DFT results

r2SCAN+rVV10 gives a self-supporting (101)-cut sheet of tetragonal anatase (I41/amd) TiO2 made up of 6 layers of cations (2×1 cell, bare, doped with 2 Nd for Ti and 1 O vacancy per 39 Å² cell, dopants in the outermost cation layer) (remark: not checked against measurements) a solution energy (taking up hexagonal Nd2O3 and giving off rutile TiO2) of 0.464 eV per Nd and a change in vacuum-level discontinuity on dopant incorporation (surface near the dopants minus remote surface) of -1.75 eV.